First-principles data

Ni3Cu3Sn2 (#166) by GGA-PBEsol -> electronic DOS in a window of about ±0.2 eV centered on the Fermi energy 0.456 states/eV per atom
Ta2NbCN2 (#6), cell parameters taken from Ta2VCN2 by GGA-PBEsol -> electronic DOS in a window of about ±0.2 eV centered on the Fermi energy 0.225 states/eV per atom
Hg2CuTi-type Mn2CoGe, +1% strain applied along the [001] axis by SCAN (remark: doubtful) -> electronic DOS in a window of about ±0.2 eV centered on the Fermi energy 0.440 states/eV per atom, average Fermi velocity 2.818 10⁵ m/s, spin polarization near the Fermi level 97.42 %, maximum local spin moment 3.210 Bohr magnetons
LiSr4Mg (I422), +3% biaxial strain in the (100) plane by optB88-vdW -> electronic DOS in a window of about ±0.2 eV centered on the Fermi energy 1.025 states/eV per atom
CuAsF4 (#65), 9 GPa by GGA-PBEsol (remark: doubtful) -> electronic DOS in a window of about ±0.2 eV centered on the Fermi energy 0.525 states/eV per atom
Pt3Zn3SnSb (#25), (100) plane strained biaxially by +1.5% by GGA-PBE -> electronic DOS in a window of about ±0.2 eV centered on the Fermi energy 0.290 states/eV per atom, strain energy per atom 2.616 meV per atom, mean in-plane stress σ_∥ (positive = tensile) 1.386 GPa
AsTaTe4 (#65), 2 GPa by LDA (remark: doubtful) -> electronic DOS in a window of about ±0.2 eV centered on the Fermi energy 0.390 states/eV per atom
PtPd2NiSi4 (#6), (001) plane strained biaxially by -2.4% by WC -> electronic DOS in a window of about ±0.2 eV centered on the Fermi energy 0.306 states/eV per atom